Calculated properties

## W2B (space group I4/mcm), neutral B vacancy, 24-atom cell
PBEsol results
density of states within about 0.4 eV of the Fermi level: 0.530 states/eV per atom

## tetragonal TiPt6Sn (space group P4/mmm)
r²SCAN+SOC results
density of states within about 0.4 eV of the Fermi level: 0.399 states/eV per atom

## Ta2NbMoSe8 (space group Imm2)
rVV10 results
density of states within about 0.4 eV of the Fermi level: 0.640 states/eV per atom

## WSi7C8 (space group Pm)
r²SCAN+SOC results
density of states within about 0.4 eV of the Fermi level: 0.131 states/eV per atom

## Zr2Ti3Si4 (space group P21/c), In substituting for Si (next to 1 Si, 5 Ti and 3 Zr), 1 in 16
r²SCAN+SOC results
density of states within about 0.4 eV of the Fermi level: 0.613 states/eV per atom

## Zr2Ti2Nb2Ni9 (space group P1)
BEEF-vdW results
density of states within about 0.4 eV of the Fermi level: 0.929 states/eV per atom

## cubic CoPtZn2 (space group Fm-3m), Ga at the Zn position (GaZn), 1-in-16 replacement
LDA results
remark: doubtful
density of states within about 0.4 eV of the Fermi level: 0.632 states/eV per atom

## monoclinic Li6Ni2Ag (space group C2/m)
N12 results
density of states within about 0.4 eV of the Fermi level: 0.379 states/eV per atom

## BaSr2Ca4 (space group P3m1)
PBEsol results
density of states within about 0.4 eV of the Fermi level: 1.423 states/eV per atom

## monoclinic Ag2AlTe3 (space group Cc)
MGGAC results
density of states within about 0.4 eV of the Fermi level: 0.493 states/eV per atom

## cubic vanadium metal (space group Im-3m), substitutional Sb dopant (Sb_V), 1-in-32 replacement
r2SCAN results
density of states within about 0.4 eV of the Fermi level: 1.431 states/eV per atom

## Ba4Ag3Cu (space group Pmm2), neutral Ag-on-Cu antisite, 32-atom cell
HSE06 results
density of states within about 0.4 eV of the Fermi level: 0.626 states/eV per atom

## trigonal BaOsBiO6 (space group P312), neutral F interstitial (F_i), supercell size: 27 atoms
HSE06 results
density of states within about 0.4 eV of the Fermi level: 0.092 states/eV per atom
spin polarisation near the Fermi level: 96.86 %
net spin moment of the cell: 2 μB
largest spin moment on one atom: 0.422 μB

## Zr2NbSe6, two-dimensional (2D) nanosheet
PBEsol results
remark: doubtful
density of states within about 0.4 eV of the Fermi level: 0.433 states/eV per atom

## Y2Co2Zn (space group P4/mbm), Li substituting for Zn, 1 in 6
HISS results
remark: doubtful: it relaxed to a cell whose proportions differ from the given one's by over 8%
density of states within about 0.4 eV of the Fermi level: 0.406 states/eV per atom
spin polarisation near the Fermi level: 3.57 %
net spin moment of the cell: 10.65 μB
largest spin moment on one atom: 1.822 μB

## trigonal Co4Pd3Ni3 (space group P3m1), Zn at the Pd position (ZnPd) (site 3 of 3), doped with 16.7% zinc
r2SCAN results
density of states within about 0.4 eV of the Fermi level: 0.944 states/eV per atom
spin polarisation near the Fermi level: -67.86 %
net spin moment of the cell: 21.49 μB
largest spin moment on one atom: 2.125 μB